Ta4ReSi3 (I4/mcm, No. 140); DFT (r2SCAN); upshift of the highest-wavenumber Raman line at 1% compressive linear strain: 22.9 cm-1